{"compound": "Sr₂SnGe₃(PO₄)₆", "space_group": "P-1", "method": "r²SCANh", "calculated E_g [eV]": 5.80}
{"compound": "Cu₁₀MnPd(PO₄)₄", "space_group": "P1", "method": "DFT-r2SCAN", "max. atomic moment [Bohr magnetons]": 4.00, "saturation magnetization [T]": 0.00, "energetic preference for ferromagnetism over the lowest-lying alternative ordering [meV per magnetic atom]": -1}
{"compound": "MgTcSi₆₂", "space_group": "R3m", "method": "DFT-r2SCAN", "max. atomic moment [Bohr magnetons]": 2.16, "saturation magnetization [T]": 0.00, "energetic preference for ferromagnetism over the lowest-lying alternative ordering [meV per magnetic atom]": -3}
{"compound": "Ba₂TaP₃", "space_group": "Cmcm", "method": "DFT-r2SCAN", "shear modulus [GPa]": 24, "elastic modulus [GPa]": 63}
{"compound": "La₇AcZr₆N₁₄", "space_group": "R-3", "method": "DFT-r2SCAN", "B_0 [GPa]": 170}
{"compound": "Ca₂As₂O₇", "space_group": "C2", "method": "DFT-HSE06", "calculated minimum direct energy gap [eV]": 5.74}
{"compound": "CeHfO₂N", "space_group": "Pna2₁", "system": "neutral vacant nitrogen site (VN), N-rich", "method": "DFT-r2SCAN", "E_f [eV]": 4.52}
{"compound": "Sc₂Zr₃CoNi₄Sn₅", "space_group": "C2", "method": "DFT-r2SCAN", "remark": "the magnetic order is undecided", "net magnetic moment μ [μB/atom]": 0.13}